{"compound": "C-type scandium oxide", "system": "Be_Sc, 24d Wyckoff site, 6 O neighbors at an average of 2.12 Å, most favourable growth conditions, Δμ_Be = -4.85 eV and Δμ_Sc = -8.01 eV relative to the elemental phases", "method": "r²SCAN with HSE06 band edges", "remark": "not checked against measurements", "defect formation energy ΔH_D,q (q = +3, E_F = E_V) [eV]": 0.71, "defect formation energy ΔH_D,q (q = +2, E_F = E_V) [eV]": 1.35, "defect formation energy ΔH_D,q (q = +1, E_F = E_V) [eV]": 2.18, "defect formation energy ΔH_D,q (q = -1, E_F = E_V) [eV]": 4.59, "midgap formation energy [eV]": 1.74}
{"compound": "θ-alumina", "system": "Mg_Al-H_i complex, charge +1, spin 1/2, on the Al site with 6 O at a mean 1.93 Å, about C1 symmetry, nucleus: Al with 6 O at 1.87 to 1.98 Å, 1.98 Å from the atom with the most spin", "method": "DD-PBE0 on HSE06 geometries", "remark": "HSE06, which gave the structure, may spread the hole too far; the isotropic part lacks core polarization", "isotropic component of the aluminum-27 hyperfine interaction [MHz]": -15.1, "²⁷Al anisotropic hyperfine constant b (A∥ = a + 2b) [MHz]": 1.12}
{"compound": "Si(111), with one H on each top Si atom", "system": "reaction Si-H* + Ti(NMe2)4 → Si-Ti(NMe2)3* + HNMe2 (ligand exchange on a hydrogen-ended surface), 1.15 nm² cell", "method": "r²SCAN+rVV10", "remark": "not checked against measurements", "binding energy of the reactant to the surface (negative if bound) [eV]": -0.57, "ΔE from infinitely separated reactants to infinitely separated products [eV]": 0.03}
{"compound": "amorphous mixed oxide of indium, gallium and zinc in the atomic proportions 4:1:1", "system": "In atom (bonded to 5 O; 3.74 Å from the defect) at interstitial H (charge -1; as H on metal; nearest metals Zn at 1.7 Å, In at 1.8 Å, Ga at 2.8 Å, In at 3.3 Å and In at 3.4 Å)", "method": "LAK on r²SCAN geometries", "remark": "such values missed their lab check, which had only other elements; a learned potential made the glass; usually not the lowest form at this charge", "quadrupole coupling constant C_Q of ¹¹⁵In [MHz]": 119}
{"compound": "Nb4N3", "space_group": "I4/mmm, No. 139", "system": "scandium diffusion via vacancies, occupying the Nb lattice site, associated with a missing Nb atom", "method": "PBEsol on r²SCAN geometries", "remark": "not checked against measurements; activation energies built on it missed their lab check", "E_m in the (001) plane [eV]": 3.77, "upper bound on the 3D migration barrier [eV]": 4.61, "peak energy of the highest impurity–vacancy exchange step, measured from the most strongly bound impurity–vacancy pair [eV]": 3.77}
{"compound": "P_Si + H near the Si4O5N2/Si(001) interface", "system": "7.7 Å from interface 1 on the Si side", "method": "r²SCAN", "remark": "one site in one model; not checked against measurements", "energy required to move the bound H to an interstitial site 5.5 Å into the Si when the Fermi level lies at mid-gap of Si [eV]": 0.27, "energy gained on trapping H from an interstitial site 5.5 Å deep in the Si with E_F at the bottom of the Si conduction band [eV]": 0.72}
{"compound": "alpha-cristobalite SiO2 (101) surface carrying 4.9 × 10¹⁴ single silanols/cm²", "system": "band of the antisymmetric C-H stretch of CH2 bonded to C and Ru (2 modes per cell) at the reacting site after the step O-H* + Ru(EtCp)(dmpd) → O-Ru(dmpd)* + EtCpH (dmpd = 2,4-dimethylpentadienyl), cell covering 1.6 square nanometres", "method": "rev-vdW-DF2", "remark": "the product may have lower forms", "mean bond distance of the stretching bonds [Å]": 1.096}
{"compound": "amorphous Ga-Zn-O with Ga:Zn = 5:1", "system": "O atom (bonded to 2 Ga and 1 Zn; 2.61 Å from the defect) at an O vacancy holding one H (charge +1; as H on metal; the missing O was bonded to 2 Ga and 1 Zn; nearest metals Ga at 1.8 Å, Ga at 2.2 Å, Zn at 2.4 Å, Ga at 2.9 Å and Ga at 3.1 Å)", "method": "r²SCAN", "remark": "not checked against measurements; a learned potential made the glass; without the cell's charged background, about 0.2 eV higher per unit of positive charge; with the core hole its sign may differ", "ΔE_B(O 1s, initial state) with respect to the pristine-film O average [eV]": 0.13, "O 1s binding energy shift in the initial-state approximation, relative to the same atom without the defect [eV]": 0.12}